Computed values

According to r2SCAN meta-GGA, Cd1 Se1 (F4̄3m) (in shear on (111) along [11-2], other stresses relaxed) has a length of the most stretched Cd–Se bond at 17.5% shear strain of 2.668 Å, a length of the most stretched Cd–Se bond at 21% shear strain of 2.672 Å, a length of the most stretched Cd–Se bond at 24.5% shear strain of 2.676 Å, a length of the most stretched Cd–Se bond at 28% shear strain of 2.681 Å, a length of the most stretched Cd–Se bond at 31.5% shear strain of 2.687 Å and a length of the most stretched Cd–Se bond at 35% shear strain of 2.694 Å.